At the ωB97M-V//ωB97X-D3(BJ) level, gaseous TeCl(SH) (name: chloro(sulfanyl)tellurium) shows a Te(5p) character of the hole left by vertical ionisation of 81 %, a Cl(3p) character of the hole left by vertical ionisation of 13 % and an RMS radius of the orbital vacated by vertical ionization of 1.8 Å.
According to ωB97M-V//ωB97X-D3(BJ), gaseous TeOF (name: fluorooxotellurium) has a Te(5p) character of the hole left by vertical ionisation of 62 %, an O(2p) character of the hole left by vertical ionisation of 31 %, a F(2p) character of the hole left by vertical ionisation of 5 % and an RMS radius of the orbital vacated by vertical ionization of 1.6 Å.